Computed values

With rev-vdW-DF2, we obtain for H2 adsorbed on the Al-terminated (001) face of θ-CuAl2 after iodine preadsorption to 6.8 atoms per nm² (slab cell with a surface area of 1.46 nm²) (remark: this method missed its lab check on clean surfaces) a ΔE_ads (negative for stable adsorption) of -0.06 eV and a change in adsorption energy relative to the clean surface (positive = weaker binding) of 0.00 eV.
With DD-r2SCAN, we obtain for a vacancy of Ga next to interstitial H in β-Ga2O3 (C2/m) (on the Ga site with 4 O neighbours at a mean 1.84 Å, net spin 2 μB at charge +2 and 1 μB at charge +1) (remark: the same atoms are lower as another defect; the carrier changes its orbital on the way; one vibration describes it poorly; the host also self-traps holes; from an extrapolated curve; such barriers missed their lab check, and real ones can be far lower) a classical activation energy for hole capture at charge +1, from the CC diagram of 0.00 eV.
Calculations on interstitial O near the a-ZrO2/a-Al2O3 interface (1.5 Å into the amorphous Al2O3 from interface 1, bonded to 1 Al + 3 Zr at charge +2, bonded to 3 Al + 1 Zr at charge -2, Fermi level at the VBM of amorphous ZrO2, against O2 molecules) with HSE06 (remark: one site in one model; the defect moves or rebonds away from this site; its depth differs with its charge; not checked against measurements) yield a ΔEf, charge state +2 of -1.69 eV and a ΔEf, charge state +1 of -0.09 eV.
With a mean-field microkinetic model on optB88-vdW//rev-vdW-DF2 (worse than guessing on published processes), we obtain for thermal ALD of RuAl on Al-terminated RuAl(100) from Ru(C6H6)(chd), then Al(C2H5)3 (doses: 10 Pa for 2 s then 100 Pa for 10 s, with 5 s purges, chd: 1,3-cyclohexadiene) (remark: this model missed its lab check; growth from the precursor alone may be false; the model has no sink for the precursor's carbon, so any that stays limits growth; the cycles deposit an excess of the co-reactant's metal, off the film's composition, with solid Al4C3 favoured; the co-reactant alone keeps depositing its own metal; not yet steady) a net Al growth per cycle at 300 °C of 5400 atoms/nm² and a net Ru growth per cycle at 300 °C of 0.28 atoms/nm².
With HSE06, we obtain for near-interfacial arsenic vacancy in the HfO2/GaAs(110) system (GaAs side of interface 1 (upper (110) face, against HfO2), 0.9 Å deep, coordinated by 3 Ga + 1 Hf) (remark: one site in one model; includes a wider rearrangement of the stack; not converged with the cell's size; this method missed its lab check) an effective correlation energy U_eff at charge state +2 of -1.23 eV, an effective correlation energy U_eff at charge state +1 of 1.77 eV and an effective correlation energy U_eff at charge state 0 of -0.31 eV.
With DD-r2SCAN, we obtain for a copper–lanthanum defect pair (Cu_{i}–La_{Hf}) in m-HfO2 (total spin moment of 1 μB in the -1 charge state and 0 μB in the -2 charge state) (remark: one charge is never the lowest (negative U); the host also self-traps holes; such values missed their lab check) a vertical transition energy for radiative hole capture, initial charge state -2 of 4.31 eV and a vertical photoionisation energy for hole release from charge state -1 of 6.35 eV.
Calculations on conversion of the ring species cyclo[CH2CH2CH2CH2CH2CH2CH2CH2]* to cyclo[CH2CH2CH2CH2CH2CH2CH2CH]* with release of H* onto Pt(111) with rev-vdW-DF2 yield a C-H separation at the saddle point for the dissociating bond of 1.66 Å, a ν‡ (magnitude of the imaginary frequency, fixed slab) of 820 cm-1, a transition-state net Bader charge of the adsorbate of 0.26 e and a ZPE(TS) − ZPE(reactant state) of -0.12 eV.
Calculations on Hf(NH)I3* → HfNI3* + H* on Hf/N-terminated HfN(100) with harmonic transition-state theory on RPBE//rev-vdW-DF2 yield a log10 of the forward rate constant in s⁻¹ at 200 °C of -5.4, a log10 of the forward rate constant in s⁻¹ at 300 °C of -2.2, a log10 of the forward rate constant in s⁻¹ at 400 °C of 0.0 and a log10 of the backward rate constant in site⁻¹ s⁻¹ at 300 °C and unit coverages of -1.1.
With TASK on r2SCAN+rVV10 geometries, we obtain for a shorted Al0.86Sc0.14N thin-film capacitor (wurtzite structure, (0001) orientation) with WN(0001) electrodes terminated by tungsten (abrupt-interface single-domain slab with 8 cation planes, minority cations forming ordered zigzag chains, film lattice imposed in plane on NiAs-type WN) (remark: the same calculation in HSE06 missed its lab check) an n-type SBH (polarization away from the interface) of 1.70 eV, a Schottky barrier for electrons ΦBn (P toward the contact) of 2.50 eV, a hole barrier Φh at the interface with negative bound polarization charge of 2.88 eV and a p-type SBH (polarization into the interface) of 2.07 eV.
With rev-vdW-DF2, we obtain for Ni(tmeda)Cl adsorbed on Al-terminated Ni2Al3(10-11) (tmeda: tetramethylethylenediamine) a net QTAIM charge on the adsorbate of -2.23 e, a work function change upon adsorption at one adsorbate per 1.93 nm² of -0.80 eV and a top harmonic vibrational frequency of the adsorbed species of 3062 cm-1.
With r2SCAN, we obtain for N1 Nb1 (Fm-3m) (constant hydrostatic P = 8 GPa, tension ∥ [111], other σij relaxed, σ and ε referenced to the state under P alone) (remark: in r2SCAN the structure is unstable, or nearly so, even before it's strained) a strain enthalpy at 11.2% tensile strain of 76.8 meV per atom, a strain enthalpy at 12.5% tensile strain of 91.8 meV per atom, a strain enthalpy at 15% tensile strain of 126.2 meV per atom, a strain enthalpy at 17.5% tensile strain of 169.7 meV per atom, a strain enthalpy at 20% tensile strain of 224.1 meV per atom and a strain enthalpy at 22.5% tensile strain of 290.3 meV per atom.
Calculations on the reaction Ru(CH2CHCHCH2)(PhEt)* → Ru(CH2CHCHCH2)* + PhEt* on Ru(0001) precovered with 0.6 PhEt per nm² (1.59 nm² cell, PhEt: ethylbenzene) with harmonic transition-state theory on RPBE//rev-vdW-DF2 (remark: may be too fast, as any rise to the separated fragments isn't counted) yield a log₁₀ of the reaction probability per gas-surface collision at 300 °C, without blocking by the layer of -1.8.